Task: estimate the r2SCAN+rVV10 result for triclinic CrSn3P4 (space group P1).
Answer: total magnetic moment per atom 0.03 μ_B/atom